Within r²SCAN ΔSCF on r²SCAN+rVV10 geometries, an F atom (in C4HF6; bonded to C, and to Hf of the surface) of reacted hexafluorobutadiene (turned into C4HF6 (with H from the slab, on Hf and O)) on (001)-oriented monoclinic HfO<sub>2</sub> after surface hydroxylation (7.6 × 10¹⁴ OH/cm² in bridging sites) (adsorbed at a surface density of 0.95 × 10¹⁴ per cm²) (remark: not checked against measurements; other products may be lower) is found to have a core-level F 1s binding-energy shift (relative to F bonded to C in gaseous C4F6, F-C 1.35 Å) of -1.66 eV, an initial-state part of the F 1s shift (relative to F bonded to C in gaseous C4F6, F-C 1.35 Å) of 0.13 eV and a final-state (screening) part of the F 1s shift (relative to F bonded to C in gaseous C4F6, F-C 1.35 Å) of -1.79 eV.
Within r²SCAN on r²SCAN+rVV10 geometries, a C atom (in C6H20N4Ta; bonded to 3 H and N; one of 6 alike) of the adsorbed product of the step O-Ta(NMe2)4* + NH3 → O-Ta(NH2)(NMe2)3* + HNMe2 (earlier: Ta(NMe2)5 binds at O-H and loses NMe2 as HNMe2) on α-cristobalite SiO<sub>2</sub>(101) slab with single (Q3) silanols at a coverage of 4.9 nm⁻² (adsorbed at a surface density of 0.61 × 10¹⁴ per cm²) (remark: the product may have lower forms) is found to have a Bader charge of C (ground state) of 0.43 e, a Bader charge of C (with the core hole, counting its charge) of -0.76 e, an adsorbate's gain of Bader electrons with the core hole (which overstates the charge transfer) of 0.11 and a range of the initial-state C 1s shifts over the like atoms (highest less lowest) of 0.61 eV.